DFT results

## Si: silicon with 3 B added and 1 Si removed, in charge state −1, structure 49ca21
DFT (r2SCAN) results
E − E_initial: -1.02 eV